Calculated properties

Ta-Ti-Nb-Mo compound TaTiNbMo₅ (space group Fmm2) by MACE-MPA-0 (machine-learned potential) -> energy relative to the composition-weighted average of TaNb₂Mo₅ and TaTi₂Mo₅ in their I4/mmm forms -7.294 meV/atom